Simulation summary

crystal, method, base-10 logarithm of the forward reaction rate constant in s⁻¹ at 200 °C, base-10 logarithm of the forward reaction rate constant in s⁻¹ at 300 °C, base-10 logarithm of the forward reaction rate constant in s⁻¹ at 400 °C, "log₁₀(k_−1/s⁻¹), reverse step, per site with θ = 1 for each reacting adsorbate, T = 300 °C"
BO* → B* + O* on Rh(211), harmonic transition-state theory on RPBE//rev-vdW-DF2, -5.4, -2.3, -0.1, 4.6